Relaxed structures from a DFT study of the reaction CH3OH* → CH3O* + H* on Ir(211) precovered with 12.8 F per nm²

They can include metastable forms and reference structures, such as a clean host or a free molecule. Learned potentials proposed many of the starting structures, and made any amorphous part.

A slab (F14Ir72), relaxed in rev-vdW-DF2 with the first 36 atoms held:
86
Lattice="10.5678 0 0 -2.1136 10.3543 0 0 0 25" pbc="T T F"
Ir 9.511 0.863 6
Ir 7.397 2.589 6
Ir 5.284 4.314 6
Ir 3.17 6.04 6
Ir 1.057 7.766 6
Ir -1.057 9.492 6
Ir 3.523 0 6.788
Ir 1.409 1.726 6.788
Ir -0.705 3.451 6.788
Ir 7.75 5.177 6.788
Ir 5.636 6.903 6.788
Ir 3.523 8.629 6.788
Ir 5.988 0.863 7.575
Ir 3.875 2.589 7.575
Ir 1.761 4.314 7.575
Ir -0.352 6.04 7.575
Ir 8.102 7.766 7.575
Ir 5.988 9.492 7.575
Ir 0 0 8.363
Ir 8.454 1.726 8.363
Ir 6.341 3.451 8.363
Ir 4.227 5.177 8.363
Ir 2.114 6.903 8.363
Ir 0 8.629 8.363
Ir 2.466 0.863 9.151
Ir 0.352 2.589 9.151
Ir 8.806 4.314 9.151
Ir 6.693 6.04 9.151
Ir 4.579 7.766 9.151
Ir 2.466 9.492 9.151
Ir 7.045 0 9.938
Ir 4.932 1.726 9.938
Ir 2.818 3.451 9.938
Ir 0.705 5.177 9.938
Ir -1.409 6.903 9.938
Ir 7.045 8.629 9.938
Ir 9.512 0.84 10.712
Ir 7.394 2.574 10.68
Ir 5.274 4.302 10.691
Ir 3.157 6.033 10.681
Ir 1.034 7.762 10.711
Ir -1.077 9.467 10.744
Ir 1.407 1.719 11.513
Ir 9.837 3.433 11.51
Ir 7.732 5.162 11.506
Ir 5.625 6.883 11.506
Ir 3.51 8.6 11.509
Ir 1.402 10.351 11.513
Ir 6.001 0.847 12.307
Ir 1.743 4.323 12.307
Ir -0.378 6.034 12.34
Ir 5.987 9.466 12.34
Ir 3.896 2.614 12.362
Ir 8.101 7.764 12.382
Ir 8.451 1.705 13.031
Ir 6.352 3.433 13.018
Ir 4.207 5.184 13.019
Ir 2.094 6.895 13.032
Ir 0.049 0.069 13.073
Ir 0.057 8.69 13.073
Ir 2.527 0.938 13.807
Ir 0.339 2.614 13.792
Ir 8.764 4.281 13.8
Ir 6.659 5.998 13.807
Ir 4.554 7.718 13.8
Ir 2.493 9.484 13.792
Ir 7.094 0.038 14.572
Ir 5.097 1.76 14.587
Ir 2.818 3.619 14.587
Ir 0.732 5.232 14.572
Ir 9.083 6.745 14.636
Ir 6.904 8.522 14.636
F -0.232 8.362 15.114
F 8.238 10.074 15.114
F 8.38 3.747 15.611
F 6.206 5.443 15.598
F 4.109 7.233 15.611
F 2.298 0.657 15.691
F 0.099 2.315 15.674
F 2.249 9.187 15.674
F 4.214 3.004 15.987
F 6.227 1.159 16.183
F 2.002 4.606 16.184
F -0.366 5.875 16.208
F 7.94 7.567 16.185
F 5.828 9.447 16.21
